We ran r²SCAN, against HSE06's band edges on a Si interstitial defect in GaAl3O6 (R-3) and found that its donor energy level below the bottom of the conduction band is 1.87 eV and its depth ΔE of the deepest defect level from the closer of E_c and E_v is 2.05 eV.
We ran r²SCAN, against HSE06's band edges on Co replacing B in magnesium heptaboride (MgB7) (Imma) and found that its donor energy level below the bottom of the conduction band is 1.41 eV, its acceptor ionisation energy (E_A − E_V) is 1.99 eV and its depth ΔE of the deepest defect level from the closer of E_c and E_v is 0.75 eV.